Simulation summary

Ni₂RhSc₃Si₂Ge (#6) by LAK (remark: doubtful: it includes the strain energy of another functional's geometry) → energy of mixing from Sc3RhNi2Ge3 and Sc3RhNi2Si3 in the Amm2 structure -7.138 meV/atom